Simulation summary

HSE06-D3(BJ)//r2SCAN+rVV10 run on biaxially strained (−3.0%) clean Si(001)-(2×1), reaction In (adatom) + Si (top layer) → In (top layer) + Si (adatom) (an adatom's exchange into the top layer), 2.22 nm² surface cell (remark: not checked against measurements) finished: barrier height = 1.90 eV, reverse barrier = 0.48 eV, energetic span of the reaction path (largest rise from any state to a later one) = 1.90 eV
ωB97M-V//r2SCAN+rVV10 run on methylated amorphous SiO2 (a model of SiOCH), with 2.8 Si-CH3 and 1.4 OH per nm², reaction Mo(CO)6 → Mo(CO)5* + CO, 1.45 nm² cell (remark: r2SCAN+rVV10 missed its lab check on barriers; one patch of a glass that a learned potential made; the slab may have a lower form) finished: reaction barrier from the adsorbed state = 1.26 eV, energy of the transition state with respect to the separated reactants = 0.63 eV
r2SCAN+rVV10 run on a-Si₂N₂O with coverages of 1.7 nm⁻² for NH₂, 3.4 nm⁻² for OH and 3.4 nm⁻² for NH, etch step (*NH)(*O)SiF2 + H2O(g) → (*NH)SiF2(OH) + *OH (H2O breaking the Si-O back bond; once the site has reacted with 1 HF), at the Si that starts bonded to F at 1.58, F at 1.60, O at 1.62 and N at 1.68 Å, whose 1.62 Å bond breaks, 1.18 nm² cell (remark: this method missed its lab check on barriers; a higher saddle may lie on the way; its edge-sharing tetrahedra may be unusually reactive; one patch of a glass that a learned potential made; one site of one small amorphous model; the surface is metastable, as it has a lower form) finished: activation energy Ea with respect to the adsorbed reactant state = 1.60 eV, energy of the transition state with respect to the infinitely separated reactants = 1.08 eV, reverse barrier = 1.04 eV
HSE06-D3(BJ)//r2SCAN+rVV10 run on a-MoO₃ with 4.1 OH/nm² (Mo native oxide model), reaction Ru(dmpd)2 → C14H21Ru* + H* (by C-H scission; Ru(dmpd)2 = bis(2,4-dimethylpentadienyl)ruthenium), 1.46 nm² supercell (remark: r2SCAN+rVV10 missed its lab check on barriers; a structure isn't fully relaxed; from a constrained structure, not a true saddle; includes a surface proton's move; its electronic state is in doubt; one patch of a glass that a learned potential made) finished: reaction barrier from the adsorbed state = 1.70 eV
HSE06-D3(BJ)//r2SCAN+rVV10 run on NH₂- and H-passivated Si(100)-(2×1) with one of each on every dimer and the NH₂ groups lined up on a single side of the row, reaction BuSH → SBu* + H* (by S-H scission, opening one of the surface's Si-Si bonds; BuSH = butanethiol), 1.18 nm² supercell (remark: r2SCAN+rVV10 missed its lab check on barriers) finished: reaction barrier from the adsorbed state = 1.55 eV, energy of the transition state with respect to the separated reactants = 0.94 eV
RPBE//r2SCAN+rVV10 run on bare Pt(111), reaction SiMe3(NMe2) → SiMe3* + NMe2* (SiMe3(NMe2) = (dimethylamino)trimethylsilane), 1.07 nm² cell (remark: r2SCAN+rVV10 missed its lab check on barriers; its electronic state is in doubt) finished: reaction barrier from the adsorbed state = 1.16 eV, energy of the transition state with respect to the separated reactants = 1.73 eV
r2SCAN+rVV10 run on clean ruthenium (0001) surface, reaction C5H9O2* → C4H9* + CO2 at a full inhibitor layer of pivalic acid (bound by tBuCOOH → C5H9O2* + ½ H2; 3.8 per nm²), 1.57 nm² supercell (remark: this method missed its lab check on layers' densities and losses; a higher saddle may lie on the way; other bonds change too) finished: activation energy Ea = 1.49 eV
rev-vdW-DF2 on r2SCAN+rVV10 geometries run on InGaZnO₄ with an amorphous structure, reaction Zn-O + H2O → Zn-OH + H-O of one molecule with one Zn-O bond, for a single typical 1.89 Å bond, target Zn 4-fold coordinated by O, leaving O attached to 2 Ga and 1 Zn at 114° and 128° to the bond (remark: barely checked against measurements; a learned potential made the glass; other bonds change too; probably about 0.2 eV too low, to judge by coupled cluster on molecules; the search is unsure in glasses with a metal; includes the molecule's move from another atom, where it may react more easily; the attacked bond doesn't fully break) finished: activation energy relative to the molecule's lowest-energy state next to the bond = 1.14 eV
r2SCAN+rVV10 run on a-Al₂O₃ with a surface OH coverage of 7.2 per nm², reaction C6H6N* + H2O → aniline + OH* at a full inhibitor layer of aniline (bound by aniline + OH* → C6H6N* + H2O; 4.5 per nm²), 1.11 nm² supercell (remark: this method missed its lab check on layers' densities and losses; a higher saddle may lie on the way; one patch of a glass that a learned potential made; the slab has a lower form) finished: reaction barrier from the adsorbed state = 1.34 eV, energy of the transition state with respect to the separated reactants = 0.33 eV
RPBE//r2SCAN+rVV10 run on clean copper (100) surface, reaction Hf(NEtMe)4 → C12H31HfN4* + H* (by C-H scission; Hf(NEtMe)4 = tetrakis(ethylmethylamido)hafnium), 1.01 nm² supercell (remark: r2SCAN+rVV10 missed its lab check on barriers; crowded by its periodic images) finished: reaction barrier from the adsorbed state = 1.14 eV, energy of the transition state with respect to the separated reactants = 2.81 eV
rev-vdW-DF2//r2SCAN+rVV10 run on clean TiN(100) surface, reaction Si(nBu)(OH)3 → C4H11O3Si* + H* (by O-H scission, with the H going to the surface's N; Si(nBu)(OH)3 = butyltrihydroxysilane), 1.16 nm² supercell (remark: r2SCAN+rVV10 missed its lab check on barriers) finished: reaction barrier from the adsorbed state = 0.51 eV, energy of the transition state with respect to the separated reactants = -1.26 eV
optB88-vdW//r2SCAN+rVV10 run on a-HfO₂ with a surface OH coverage of 6.7 per nm², reaction BuPO3H2 → O2P(OH)Bu* + H* (by O-H scission; BuPO3H2 = butylphosphonic acid), 1.19 nm² supercell (remark: r2SCAN+rVV10 missed its lab check on barriers; a lower path may exist; one patch of a glass that a learned potential made) finished: reaction barrier from the adsorbed state = 0.01 eV, energy of the transition state with respect to the separated reactants = -2.15 eV
r2SCAN+rVV10 run on LaF3(0001), ligand transfer F* + In(CH3)3 → CH3* + InF(CH3)2, which hands CH3 to a top La atom (originally bonded to 9 F), 1.33 nm² cell (remark: this method missed its lab check on barriers; no saddle was found) finished: energy barrier from the adsorbed state = 2.73 eV
rev-vdW-DF2//r2SCAN+rVV10 run on OH-terminated disordered RuO₂ layer on Ru(0001) at 3.8 OH/nm², modelling native ruthenium oxide, reaction aniline → NHPh* + H* (by N-H scission), 1.57 nm² supercell (remark: r2SCAN+rVV10 missed its lab check on barriers; its electronic state is in doubt; one patch of a glass that a learned potential made) finished: reaction barrier from the adsorbed state = 1.10 eV, energy of the transition state with respect to the separated reactants = -0.42 eV
rev-vdW-DF2//r2SCAN+rVV10 run on H-terminated Ge(110) except at the reaction site, reaction SnH4(g) → SnH3* + H* (dissociative adsorption) at two bonded surface atoms (bare Ge and bare Ge), 1.36 nm² surface cell (remark: r2SCAN+rVV10 missed its lab check on barriers) finished: energy barrier measured from the adsorbed state = 0.44 eV, ETS − E(separated reactants) = 0.07 eV, reverse barrier = 1.64 eV, energetic span of the reaction path (largest rise from any state to a later one) = 0.44 eV
HSE06-D3(BJ)//r2SCAN+rVV10 run on β-Si₃N₄(0001) with surface group densities of 6.0 nm⁻² (OH) and 6.0 nm⁻² (NH), reaction O-H* + Hf(MeCp)2Me2 → O-Hf(MeCp)Me2* + MeCpH (Hf(MeCp)2Me2 = dimethylbis(methylcyclopentadienyl)hafnium), 1.50 nm² supercell (remark: r2SCAN+rVV10 missed its lab check on barriers; a lower path may exist; the slab has a lower form) finished: reaction barrier from the adsorbed state = 1.77 eV, energy of the transition state with respect to the separated reactants = 0.92 eV
ωB97M-V//r2SCAN+rVV10 run on bare ZrO₂(1̄11) slab of the monoclinic polymorph, reaction SiMe3(NMe2) → SiMe3* + NMe2* (dissociative adsorption), 1.33 nm² surface cell (remark: r2SCAN+rVV10 missed its lab check on barriers; a lower path may exist) finished: energy barrier measured from the adsorbed state = 0.98 eV, ETS − E(separated reactants) = -0.48 eV, reverse barrier = 0.58 eV, energetic span of the reaction path (largest rise from any state to a later one) = 0.98 eV
RPBE//r2SCAN+rVV10 run on bare Si(001)-2×1 surface, reaction C2H4(g) → C2H4* (addition to dangling bonds; one C atom bonds to each site) at the two atoms of one dimer (bare Ge and bare Ge), 2.36 nm² surface cell (remark: r2SCAN+rVV10 missed its lab check on barriers) finished: energy barrier measured from the adsorbed state = 0.26 eV, ETS − E(separated reactants) = 0.10 eV, reverse barrier = 0.72 eV
r2SCAN+rVV10 run on RuAl(110) at a terrace F density of 1.0 per nm², etch step *AlF2 + *F → AlF3(g) (the Al is an adatom, and takes F from the terrace), 1.00 nm² surface cell (remark: not checked against measurements; r2SCAN+rVV10's magnetism here may be an artefact) finished: activation energy barrier = 0.26 eV, reverse reaction barrier with the products still adsorbed = 0.63 eV, maximum energy climb along the path through desorption, from any state to a later one = 1.85 eV
r2SCAN+rVV10 run on otherwise clean Si(001)-2×1 in which one As atom replaces the first atom's dimer partner, reaction H* + H* → H2(g) (recombinative desorption) at neighbouring atoms of two dimers in one row (Si-H and Si-H), 2.36 nm² surface cell (remark: this method missed its lab check on barriers; a bare dimer is flat rather than buckled in some state) finished: barrier height = 2.27 eV, reverse activation barrier measured from the adsorbed final state = 0.08 eV
r2SCAN+rVV10 run on 4H-SiC(112̄0), otherwise H-terminated, reaction Br* + H* → HBr(g) (recombinative desorption) at two bonded surface atoms (Si-Br and C-H), 1.07 nm² surface cell (remark: this method missed its lab check on barriers; the saddle may be that of another motion) finished: barrier height = 3.71 eV, reverse activation barrier measured from the adsorbed final state = 0.06 eV, overall barrier height, largest energy difference between any state and a later, higher one, counting desorption = 4.02 eV
rev-vdW-DF2//r2SCAN+rVV10 run on clean tungsten (110) surface, reaction Al(iBu)3 → Al(iBu)2* + iBu* (Al(iBu)3 = triisobutylaluminium), 1.48 nm² supercell (remark: r2SCAN+rVV10 missed its lab check on barriers) finished: reaction barrier from the adsorbed state = 0.00 eV, energy of the transition state with respect to the separated reactants = -2.59 eV